DFT results

r2SCAN gives KMgBO₃ (space group P2₁3, #198) a formation energy from the elements of -2.6 eV/atom.
HSE06+SOC predicts that gold gallium oxide (AuGaO₂) (space group R3̄m, #166) has an intrinsic σ/τ at 600 K of 0.00087 ×10¹⁸ per Ω m s and an intrinsic σ/τ at 900 K of 0.034 ×10¹⁸ per Ω m s.